According to HSE06@PBE, CaMgF4 (space group Cmmm) (under uniaxial strain of +2.4% in the [100] direction) has a theoretical E_g of 8.83 eV.
According to DFT (PBEsol), Hf2CoPt2Si4 (space group Imm2) (remark: doubtful: it includes the strain energy of another functional's geometry) has an E_form of -0.50 eV per atom.
At the SevenNet-l3i5 (machine-learned potential) level, ordered Ga0.25Sc0.75N (space group P-43m) shows a v_L (polycrystal) of 7.408 km/s, a speed of sound (shear waves, polycrystal) of 3.526 km/s and a θ_D from the mean sound velocity of 490.4 K.
At the SevenNet-0 (machine-learned potential) level, MgZn5S3Se3 (space group P3m1) (remark: without LO-TO splitting) shows a highest phonon wavenumber at q = 0 (without LO–TO splitting) of 322 cm⁻¹.
At the DFT (PBE) level, Ta2CrMoP4 (space group Pm) (remark: doubtful) shows a density of states within about 0.2 eV of the Fermi energy of 0.546 states/eV per atom.
According to DFT (PBEsol), Fe7Co4Ni3 (space group P4mm) (applied [110]–[001] shear of +2.25%) has a mean nearest-neighbour (NN) spacing of 2.397 Å, a minimum first-shell distance around Ni of 2.380 Å and a longest Ni–X distance (X = first-shell neighbor) of 2.862 Å.
At the GW (G0W0 from PBEsol) level, GeSiO4 (space group Cmmm) shows a theoretical E_g of 5.57 eV.
At the RPBE level, ZrGeO4 (space group Pmn21) shows a m_e* of 0.38 mₑ.
At the DFT (PBE) level, Sc2InN3 (space group Immm) shows a static relative permittivity of 49.1.
According to DFT (PBEsol), LiZnPO4 (space group I-4) has a hole effective mass m_h* harmonically averaged over directions of 2.703 mₑ.
At the DFT (PBE) level, NaOH (space group P4/nmm) (remark: doubtful) shows a unit cell dimension c of 4.667 Å.
At the DFT (PBEsol) level, NbMoAs4 (space group Cm) (+1.2% uniaxial strain along [010]) shows an atomic volume of 17.6 Å³ per atom.